[r²SCAN] wurtzite BeO (P63mc), Sb on Be's site, charge +3 (remark: its structure depends on the supercell's size): Sb self-force constant along the softest principal axis = 41.4 eV/Å², middle eigenvalue of the on-site force-constant matrix of Sb = 52.9 eV/Å², on-site IFC of Sb (stiffest axis) = 52.9 eV/Å²